H-covered Si(001)-2×1, strained by +1.5% in its plane, reaction Si2H6(g) + H* → SiH3* + SiH4(g) (exchange with a surface group; the molecule's Si atom gives one of its own H atoms to the leaving group, and takes the surface's) at a surface Si atom, 2.44 nm² cell by ωB97M-V//r²SCAN+rVV10 (remark: not checked against measurements) => energy barrier measured from the adsorbed state 1.93 eV, ETS − E(separated reactants) 1.42 eV, reverse activation barrier with an intermediate as starting state 1.96 eV, overall reaction barrier, maximum energy rise from any state to a subsequent state, including product desorption 1.93 eV
CN adlayer on the Si-terminated CoSi₂ (111) facet, 1.12 nm² surface supercell by rev-vdW-DF2 (remark: not checked against measurements; the surface itself rearranges; at best metastable in rev-vdW-DF2) => average formation energy per adsorbate at a coverage of 11.7 nm⁻², relative to gas-phase CH₄, NH₃ and H₂ 2.96 eV, average formation energy per adsorbate at a coverage of 13.5 nm⁻², relative to gas-phase CH₄, NH₃ and H₂ 3.29 eV
aqueous-phase reaction between NH₂OH and SiF(OH)₂(OSiH₃) forming SiF(OH)₂(ONH₂) and SiH₃(OH), un-ionized molecules at 1 M in pure water, without explicit solvation by PBE0-D3(BJ)/SMD//B3LYP-D4 (remark: checked against only a few measurements) => Gibbs free energy of reaction at 25 °C 20.8 kJ/mol
B20 CoSi(001)/O/B20 CoSi(001) junction with 7.8 O atoms/nm², bottom layer named first, in-plane close-packed directions parallel by PBEsol + Landauer transport (remark: the same calculation in r2SCAN missed its lab check on sharp joins of pure metals; an idealized interface; sensitive to the cell, as the crystal has few channels; its magnetic state is unsure; a lower structure may exist) => spin-up specific resistance 52.8 fΩ m², spin-down RA product 76.1 fΩ m²
non-crystalline In–Ga–Zn oxide with [In]:[Ga]:[Zn] = 1:2:1, O atom (bonded to 2 In, 1 Ga and 1 Zn; 2.85 Å from the defect) at interstitial H (charge -1; as H on metal; nearest metals Zn at 1.6 Å, In at 2.2 Å, Ga at 2.2 Å, Ga at 3.3 Å and Zn at 3.6 Å) by HSE06 on r²SCAN geometries (remark: such values missed their lab check; a learned potential made the glass; usually not the lowest form at this charge; includes a lasting rearrangement of the glass; the sign means little, as η is near 1) => C_Q(¹⁷O) -2.61 MHz
clean Si(001)-(2×1) with a single subsurface C dopant atom just under the site, reaction BH3(g) → BH2* + H* (dissociative adsorption) at the two atoms of one dimer (bare Si and bare Si), surface cell area 2.36 nm² by r²SCAN+rVV10 (remark: this method missed its lab check on barriers) => energy barrier measured from the adsorbed state 0.13 eV, ETS − E(separated reactants) -2.19 eV, reverse reaction barrier 0.09 eV
beta-Si₃N₄, hafnium in an interstitial position, in the most stable geometry along its diffusion pathway by hybrid DFT (HSE06) (remark: not checked against measurements) => ΔV_rel (q = +2, EF = EV) 4.9 Å^3, charge-state +2 relaxation volume, Fermi level pinned to the conduction band edge 9.3 Å^3
an isolated pair of neutral O and Tc atoms, lowest electronic state found, classical scattering by the repulsive part of the potential, by centre-of-mass energy by scalar-relativistic r²SCAN (remark: not checked against measurements) => diffusion cross section at 100 eV 2.45 Å², diffusion cross section at 300 eV 1.55 Å², diffusion cross section at 1000 eV 0.802 Å², diffusion cross section at 3000 eV 0.363 Å²